{"formula": "LaRbSe4", "sg": "#125", "xc": "perturbation theory (r²SCAN)", "ion-clamped dielectric constant passed to AMSET": 6.0}